Calculated properties

## intermetallic V6WRu5 (Cmmm, no. 65)
r2SCAN results
density of states at the Fermi level: 0.90 per eV per atom

## K3ScBr6 (P21/c)
r²SCAN+rVV10 results
effective mass of electrons: 12.00 m_0

## bcc mercury
r2SCAN results
ε_1 at 633 nm: 13
imaginary part of the relative permittivity at 633 nm: 28

## LaAu4In (F-43m)
r2SCAN results
lightness (L*): 82
CIE a*: 3
CIE b*: 1
C* (CIELAB color): 3

## copper tin antimonide Cu4SnSb (F-43m, no. 216), Sn-119 Mossbauer data
r2SCAN results
chemical isomer shift of tin relative to SnO2 or CaSnO3: 2.47 mm/s
Sn Mössbauer ΔE_Q: 0.00 mm/s

## Co(NH3)2Cl2 (C2/m, no. 12)
HSE06 results
calculated smallest valence-to-conduction band separation at the same k-point: 4.49 eV

## cobalt tantalum telluride CoTaTe2 (P3m1, no. 156)
r²SCAN+rVV10 results
energy separation between the two highest valence bands: 0.08 eV

## sodium zirconium sulfide NaZrS2 (R-3m, no. 166)
r2SCAN results
lightness (L*): 42
CIE a*: 1
CIE b*: -25
C* (CIELAB color): 25

## calcium zinc phosphide Ca3Zn2P4 (C2/m, no. 12)
r2SCAN results
Zn 3d orbital occupancy per atom: 10
occupied Zn 3d band center relative to the Fermi level: -7.69 eV
P 3p orbital occupancy per atom: 4.6
occupied P 3p band center relative to the Fermi level: -3.01 eV

## radium strontium aluminum oxide RaSrAl4O8 (Imm2, no. 44)
r2SCAN results
Al 3p orbital occupancy per atom: 0.7
barycentre of the filled part of the Al 3p band referenced to the valence band edge E_v: -2.82 eV
O 2p orbital occupancy per atom: 5.3
barycentre of the filled part of the O 2p band referenced to the valence band edge E_v: -1.74 eV

## barium tin fluoride Ba4Sn2F (I4/mmm, no. 139)
r2SCAN results
interband contribution to ε_2 at 3 eV: 7.2
interband contribution to ε_2 at 5 eV: 4.0

## Ta4AlC2S (P-6m2, no. 187)
r2SCAN results
⟨q_Bader⟩(Ta): 1.39 e
⟨q_Bader⟩(Al): -0.18 e
⟨q_Bader⟩(C): -2.02 e
⟨q_Bader⟩(S): -1.32 e